Simulation summary

hafnium zirconate (HfZrO4) (space group P2_1/m, #11), (010) slab, film thickness 3.6 Å
functional: GGA-PBE
ionization potential (IP): 6.08 eV

Mo2WVSi8 (space group I-4m2, #119), neutral Si vacancy (next to 3 Mo, 5 Si and 2 W), supercell size: 24 atoms
functional: GGA-PBE
mean radial displacement of the defect's first coordination shell (positive outward): -0.009 angstrom
max. displacement of host atoms: 0.129 angstrom

Al3GaO6 (space group R3, #146)
functional: GGA-PBE
heat of formation: -2.71 eV atom⁻¹

antimony(III) sulfide (Sb2S3) (space group Pnma, #62), free-standing 2D crystal, 1-layer-thick film
functional: PBE0@PBE
EA: 3.63 eV